Crystal	Space group	Case	Functional	Remark	Result
FeGeSi	Fmmm, orthorhombic	-1.5% (001) biaxial strain	MACE-MPA-0 (machine-learned potential)	-	strain-induced change in total energy 5.425 meV atom⁻¹; average in-plane stress (tensile positive) -4.473 GPa
Ca₂ZnN₂	I4/mmm, tetragonal	+2.4% strain applied along the [110] axis	r2SCAN meta-GGA	-	strain-induced change in total energy 3.703 meV atom⁻¹; longitudinal stress in uniaxial tension (+) or compression (−) 2.981 GPa
Si₂GeSn	P4̄m2, tetragonal	-2% (001) biaxial strain	GFN1-xTB (tight binding)	-	strain-induced change in total energy 5.330 meV atom⁻¹; average in-plane stress (tensile positive) -1.717 GPa
Cd₃S₂Se	P3m1, trigonal	(0001)-plane biaxial strain: -3%, cell clamped out of plane	DFT (PBE)	-	strain-induced change in total energy 20.68 meV atom⁻¹; average in-plane stress (tensile positive) -3.975 GPa
Ruddlesden-Popper barium orthostannate	-	+3% (001) biaxial strain	DFT (PBEsol)	-	strain-induced change in total energy 15.74 meV atom⁻¹; average in-plane stress (tensile positive) 4.974 GPa
CoNi7Al8	Pmmm	+0.5% biaxial strain in the (001) plane	EAM (force field)	-	strain-induced change in total energy 0.275 meV atom⁻¹; average in-plane stress (tensile positive) 0.767 GPa
InGaZnO₄ (IGZO)	R3m, rhombohedral	+2% (0001) biaxial strain	DFT (PBE)	-	strain-induced change in total energy 6.703 meV atom⁻¹; average in-plane stress (tensile positive) 4.407 GPa
cubic cesium lead fluoride	-	-1% (001) biaxial strain	r2SCAN meta-GGA	-	strain-induced change in total energy 2.130 meV atom⁻¹; average in-plane stress (tensile positive) -1.262 GPa
BiSb (bismuth antimonide)	P2₁/m, monoclinic	-1% strain applied along the [001] axis	PBE+D3	doubtful	strain-induced change in total energy 0.808 meV atom⁻¹
NbMnIrNi	Pmm2	+1% uniaxial strain along [100]	MACE-MPA-0 (machine-learned potential)	-	strain-induced change in total energy 0.802 meV atom⁻¹; longitudinal stress in uniaxial tension (+) or compression (−) 1.752 GPa
Fe₂CoNi	P4/mmm, tetragonal	-0.5% (001) biaxial strain	MEAM (force field)	-	strain-induced change in total energy 0.431 meV atom⁻¹; average in-plane stress (tensile positive) -1.221 GPa
GeSiO₄	P4̄2₁m, tetragonal	+2% (001) biaxial strain	CHGNet 0.3.0 (machine-learned potential)	-	strain-induced change in total energy 8.017 meV atom⁻¹; average in-plane stress (tensile positive) 6.881 GPa